Simulation summary

CsInO (space group Fmmm) | DFT-r2SCAN | volumetric mass density: 4.81 g/cm3 | decomposition energy ΔEd (compound minus competing phases): 51 meV per atom | E_coh: 3.19 eV atom⁻¹ | total density of states (TDOS) at EF: 0.08 per eV per atom